DFT results

crystal	symmetry	case	functional	remark	result
Cs₂Rb₂KCuP₂	R3̄m	-	MACE-MPA-0 (machine-learned potential)	-	polycrystalline shear modulus in the Voigt-Reuss-Hill approximation 4.69 GPa; VRH-averaged elastic modulus E 12.72 GPa; elastic stiffness c11 27.95 GPa; elastic stiffness c12 12.23 GPa; elastic stiffness c13 1.81 GPa; elastic stiffness c33 44.55 GPa
YCu₂O₄	I4₁/a	-	SevenNet-0 (machine-learned potential)	-	polycrystalline shear modulus in the Voigt-Reuss-Hill approximation 52.05 GPa; VRH-averaged elastic modulus E 140.1 GPa; elastic stiffness c11 207.9 GPa; elastic stiffness c12 107.1 GPa; elastic stiffness c13 108.3 GPa; elastic stiffness c33 324.1 GPa
ZrSn₂Te₆	P3̄m1	-	r2SCAN+D3(BJ)	-	polycrystalline shear modulus in the Voigt-Reuss-Hill approximation 13.92 GPa; VRH-averaged elastic modulus E 35.54 GPa; elastic stiffness c11 73.88 GPa; elastic stiffness c12 23.51 GPa; elastic stiffness c13 13.77 GPa; elastic stiffness c33 25.31 GPa
half-Heusler NbIrGe	F-43m	-	PET-OMat-S (machine-learned potential)	-	polycrystalline shear modulus in the Voigt-Reuss-Hill approximation 72.29 GPa; VRH-averaged elastic modulus E 192.4 GPa; elastic stiffness c11 265.7 GPa; elastic stiffness c12 152.1 GPa; elastic stiffness c44 84.91 GPa; VRH Poisson's ratio 0.331
SrMnF6	P312	-	DFT-PBEsol	-	polycrystalline shear modulus in the Voigt-Reuss-Hill approximation 12.92 GPa; VRH-averaged elastic modulus E 34.74 GPa; elastic stiffness c11 44.33 GPa; elastic stiffness c12 25.80 GPa; elastic stiffness c13 34.18 GPa; elastic stiffness c33 76.81 GPa
Co₂PtCu₂	R3̄m	-	EAM (force field)	-	polycrystalline shear modulus in the Voigt-Reuss-Hill approximation 46.66 GPa; VRH-averaged elastic modulus E 127.0 GPa; elastic stiffness c11 231.5 GPa; elastic stiffness c12 120.3 GPa; elastic stiffness c13 101.0 GPa; elastic stiffness c33 257.6 GPa
FeNbF6	Fm-3m	-	PET-OMat-S (machine-learned potential)	-	polycrystalline shear modulus in the Voigt-Reuss-Hill approximation 22.88 GPa; VRH-averaged elastic modulus E 62.07 GPa; elastic stiffness c11 157.3 GPa; elastic stiffness c12 29.49 GPa; elastic stiffness c44 9.54 GPa; VRH Poisson's ratio 0.356
IrSn₂	Fm3̄m	-	PET-MAD-S 1.6 (machine-learned potential)	-	polycrystalline shear modulus in the Voigt-Reuss-Hill approximation 34.06 GPa; VRH-averaged elastic modulus E 92.60 GPa; elastic stiffness c11 155.5 GPa; elastic stiffness c12 86.80 GPa; elastic stiffness c44 33.87 GPa; VRH Poisson's ratio 0.359
Fe₃Pt₂Co₅	P4/mmm	-	SevenNet-l3i5 (machine-learned potential)	-	polycrystalline shear modulus in the Voigt-Reuss-Hill approximation 57.42 GPa; VRH-averaged elastic modulus E 157.5 GPa; elastic stiffness c11 221.7 GPa; elastic stiffness c12 198.2 GPa; elastic stiffness c13 190.4 GPa; elastic stiffness c33 233.7 GPa
Fe₂PtPd₃Ir₂	Pmmm	-	PET-OMat-S (machine-learned potential)	-	polycrystalline shear modulus in the Voigt-Reuss-Hill approximation 90.22 GPa; VRH-averaged elastic modulus E 231.7 GPa; VRH Poisson's ratio 0.284; aggregate compressional wave velocity VP 4.538 km/s; transverse wave speed cT in a polycrystalline solid 2.492 km/s; elastic Debye temperature θD 339.7 K
Ti₃MnPt₁₂	Im3̄m	fixed MnCr₃Pt₁₂ cell	MACE-MPA-0 (machine-learned potential)	-	polycrystalline shear modulus in the Voigt-Reuss-Hill approximation 114.3 GPa; VRH-averaged elastic modulus E 299.9 GPa; elastic stiffness c11 382.6 GPa; elastic stiffness c12 207.2 GPa; elastic stiffness c44 136.5 GPa; VRH Poisson's ratio 0.312
CrAg₃	I4/mmm	-	PET-OMat-S (machine-learned potential)	-	polycrystalline shear modulus in the Voigt-Reuss-Hill approximation 29.14 GPa; VRH-averaged elastic modulus E 77.57 GPa; VRH Poisson's ratio 0.331; aggregate compressional wave velocity VP 3.594 km/s; transverse wave speed cT in a polycrystalline solid 1.806 km/s; elastic Debye temperature θD 232.5 K
ScCuAlSn	Pmmm	-	SevenNet-l3i5 (machine-learned potential)	-	polycrystalline shear modulus in the Voigt-Reuss-Hill approximation 32.72 GPa; VRH-averaged elastic modulus E 86.71 GPa; VRH Poisson's ratio 0.325; aggregate compressional wave velocity VP 4.675 km/s; transverse wave speed cT in a polycrystalline solid 2.381 km/s; elastic Debye temperature θD 301.6 K
YNiAl4Si2	R-3m	-	PET-OMat-S (machine-learned potential)	-	polycrystalline shear modulus in the Voigt-Reuss-Hill approximation 46.37 GPa; VRH-averaged elastic modulus E 117.1 GPa; elastic stiffness c11 148.7 GPa; elastic stiffness c12 54.94 GPa; elastic stiffness c13 51.89 GPa; elastic stiffness c33 127.9 GPa
MoPt₅Cu₄	P4/mmm	-	EAM (force field)	-	polycrystalline shear modulus in the Voigt-Reuss-Hill approximation 49.58 GPa; VRH-averaged elastic modulus E 137.1 GPa; elastic stiffness c11 293.2 GPa; elastic stiffness c12 126.8 GPa; elastic stiffness c13 177.0 GPa; elastic stiffness c33 210.9 GPa
Zn₂ScPN₄	I4̄	-	MACE-MPA-0 (machine-learned potential)	-	polycrystalline shear modulus in the Voigt-Reuss-Hill approximation 67.67 GPa; VRH-averaged elastic modulus E 176.6 GPa; elastic stiffness c11 209.2 GPa; elastic stiffness c12 119.6 GPa; elastic stiffness c13 119.0 GPa; elastic stiffness c33 225.6 GPa
SrGaTaO₅	C2/c	-	MACE-MPA-0 (machine-learned potential)	-	polycrystalline shear modulus in the Voigt-Reuss-Hill approximation 51.88 GPa; VRH-averaged elastic modulus E 133.9 GPa; VRH Poisson's ratio 0.290; aggregate compressional wave velocity VP 5.353 km/s; transverse wave speed cT in a polycrystalline solid 2.911 km/s; elastic Debye temperature θD 399.4 K
KBiHf2O6	R3	-	DFT-PBEsol	-	polycrystalline shear modulus in the Voigt-Reuss-Hill approximation 75.29 GPa; VRH-averaged elastic modulus E 187.6 GPa; elastic stiffness c11 244.6 GPa; elastic stiffness c12 95.51 GPa; elastic stiffness c13 65.01 GPa
LiCoN	Pmn21	-	SevenNet-0 (machine-learned potential)	-	polycrystalline shear modulus in the Voigt-Reuss-Hill approximation 31.01 GPa; VRH-averaged elastic modulus E 85.02 GPa; VRH Poisson's ratio 0.371; aggregate compressional wave velocity VP 5.714 km/s; transverse wave speed cT in a polycrystalline solid 2.589 km/s; elastic Debye temperature θD 409.5 K
Hf2FeZn	P4/mmm	-	PET-OMat-S (machine-learned potential)	-	polycrystalline shear modulus in the Voigt-Reuss-Hill approximation 42.61 GPa; VRH-averaged elastic modulus E 114.3 GPa; elastic stiffness c11 168.5 GPa; elastic stiffness c12 81.09 GPa; elastic stiffness c13 104.2 GPa; elastic stiffness c33 169.6 GPa
Cs₂SiAsP	Ima2	-	PET-OMAD-S (machine-learned potential)	-	polycrystalline shear modulus in the Voigt-Reuss-Hill approximation 8.09 GPa; VRH-averaged elastic modulus E 21.00 GPa; VRH Poisson's ratio 0.299; aggregate compressional wave velocity VP 2.658 km/s; transverse wave speed cT in a polycrystalline solid 1.424 km/s; elastic Debye temperature θD 147.2 K
C18H19Br2FeN6O3S2	Cc	-	rVV10	doubtful: the run may have ended in a false, metastable or unconverged electronic or spin state	polycrystalline shear modulus in the Voigt-Reuss-Hill approximation 3.87 GPa; VRH-averaged elastic modulus E 10.65 GPa; maximum local spin moment 3.641 μ_B
IrNiCu3Al5	P4mm	-	DFT-r2SCAN	doubtful	polycrystalline shear modulus in the Voigt-Reuss-Hill approximation 61.08 GPa; VRH-averaged elastic modulus E 162.8 GPa; elastic stiffness c11 204.2 GPa; elastic stiffness c13 149.9 GPa; elastic stiffness c33 177.5 GPa; VRH Poisson's ratio 0.333
Zr₃Sn₃Ta₂N₂	Fmmm	-	PET-OMAD-S (machine-learned potential)	-	polycrystalline shear modulus in the Voigt-Reuss-Hill approximation 66.37 GPa; VRH-averaged elastic modulus E 171.3 GPa; VRH Poisson's ratio 0.291; aggregate compressional wave velocity VP 4.881 km/s; transverse wave speed cT in a polycrystalline solid 2.651 km/s; elastic Debye temperature θD 336.4 K